Cu2SrO3 (Cmmm, no. 65) (+2.4% shear strain between [001] and [010]) was studied in MVS, where its DOS near EF (about ±0.2 eV) equals 0.301 states/eV per atom.
Within r²SCAN+SOC, CoUSb (F-43m, no. 216) is found to have a DOS near EF (about ±0.2 eV) of 1.633 states/eV per atom, a largest local magnetic moment (spin contribution) of 2.097 μB and a magnitude of the largest atomic orbital magnetic moment of 1.598 μB.
1T-SiTe2 (+3% uniaxial strain along [11-20]) was studied in LDA, where its DOS near EF (about ±0.2 eV) equals 0.449 states/eV per atom and its average Fermi velocity equals 5.153 10⁵ m/s.
RuPd3Ge2Si2 (P4mm) (+1.5% biaxial strain in the (001) plane) was studied in r²SCAN+SOC, where its DOS near EF (about ±0.2 eV) equals 0.189 states/eV per atom, its largest local magnetic moment (spin contribution) equals 0.599 μB and its magnitude of the largest atomic orbital magnetic moment equals 0.021 μB.